First-principles data

YNi2CuBe2 (Cmmm) / PBEsol / ρλ figure of merit: 10.1 10⁻¹⁶ Ω m² / ρλ figure of merit along the optimum axis: 5.8 10⁻¹⁶ Ω m² / (ρλ)_max (worst axis): 16.8 10⁻¹⁶ Ω m² / spin polarization of the current (negative for minority spin): 0.00 %
PbCuOSe (#129) / r2SCAN / ρλ figure of merit: 22.2 10⁻¹⁶ Ω m² / ρλ figure of merit along the optimum axis: 15.9 10⁻¹⁶ Ω m² / (ρλ)_max (worst axis): 102.2 10⁻¹⁶ Ω m² / spin polarization of the current (negative for minority spin): 0.00 %
Ba2Ni2Cu (#164) / r2SCAN / ρλ figure of merit: 23.5 10⁻¹⁶ Ω m² / ρλ figure of merit along the optimum axis: 21.2 10⁻¹⁶ Ω m² / (ρλ)_max (worst axis): 30.1 10⁻¹⁶ Ω m² / spin polarization of the current (negative for minority spin): 0.00 %